{"compound": "(101) surface of α-cristobalite SiO2 with 4.9 Q³ silanols/nm²", "system": "loss peak (mostly the O-H stretch of weakly hydrogen-bonded OH bonded to Si; the higher in wavenumber of 2 such) in the infrared difference spectrum (after less before, reacting groups only, field normal to the surface, 20 cm-1 line width) of the step Al-O-H* + HfCl4 → Al-O-HfCl3* + HCl (earlier: AlMe3 monomer binds at O-H and loses Me as CH4, then H2O replaces the grafted group's Me with OH, releasing CH4 (twice)), slab model with a cell area of 1.6 nm²", "method": "r2SCAN+rVV10", "remark": "such values missed their lab check in r2SCAN+rVV10; the product may have lower forms", "band position (harmonic approximation) [1/cm]": 3778}
{"compound": "wurtzite GaN", "space_group": "P63mc", "system": "F–P complex (F_i–P_N), charge +3, C1 symmetry, local vibrational mode: the 2nd highest of 5, in a phonon gap", "method": "HSE06 at r2SCAN's lattice", "remark": "its lab check passed, but had no case like this; the structure may be metastable in r2SCAN", "harmonic wavenumber ν̃ [1/cm]": 481}
{"compound": "β-Si3N4(0001) (NH2: 6.0 nm⁻², NH: 6.0 nm⁻²)", "system": "band of the rock of NH2 bonded to Si (2 modes per cell) at the reacting site after the step N-H* + Si(nPr)(OMe)3 → N-Si(nPr)(OMe)2* + MeOH, slab model with a cell area of 1.5 nm²", "method": "r2SCAN+rVV10", "remark": "such values missed their lab check in r2SCAN+rVV10; the product may have lower forms", "intensity-weighted band center in the harmonic approximation [1/cm]": 913, "harmonic wavenumber after deuteration (H → D) [1/cm]": 723}
{"compound": "amorphous InGaZnO4 surface carrying 6.9 × 10¹⁴ OH/cm²", "system": "loss peak (mostly the bend of OH bonded to Hf and In) in the infrared difference spectrum (after less before, reacting groups only, field normal to the surface, 20 cm-1 line width) of the step O-HfCl3* + H2O → O-HfCl2(OH)* + HCl (earlier: HfCl4 binds at O-H and loses Cl as HCl), slab model with a cell area of 1.2 nm²", "method": "r2SCAN+rVV10", "remark": "such values missed their lab check in r2SCAN+rVV10; one small patch, and a learned potential made the glass; other bonds also changed, which the equation doesn't show; the product may have lower forms", "band position (harmonic approximation) [1/cm]": 1218}